Calculated properties

Calculations on the cyclo[C(CH2CH3)(SiH3)CHCHCHCH](a) → cyclo[C(CH2CH3)(SiH2)CHCHCHCH](a) + H(a) step on a CoSi2(111) slab with Si termination with RPBE//rev-vdW-DF2 (remark: the reactant is unbound in this method, so this means little) yield an intrinsic activation energy of the surface step, from the adsorbed reactant of 1.06 eV.
Calculations on the reaction CO* → C* + O* on Si-terminated tetragonal MoSi2(112) with rev-vdW-DF2 (remark: this method missed its lab check; the surface itself rearranges) yield an intrinsic activation energy of the surface step, from the adsorbed reactant of 0.77 eV and a transition-state level on the energy profile, with the gas-phase reactant as zero of 0.01 eV.
Calculations on CH2C(CH)OH* → CH2COH* + CH* on Ir(111) with optB88-vdW//rev-vdW-DF2 (remark: the same calculation in rev-vdW-DF2 missed its lab check) yield an intrinsic activation energy of the surface step, from the adsorbed reactant of 0.58 eV.
Calculations on the reaction BH2N(C(CH3)(NCH3))(CH3)* → BHN(C(CH3)(NCH3))(CH3)* + H* on Co(0001) with rev-vdW-DF2 (remark: this method missed its lab check) yield an intrinsic activation energy of the surface step, from the adsorbed reactant of 0.28 eV and a transition-state level on the energy profile, with the gas-phase reactant as zero of -2.11 eV.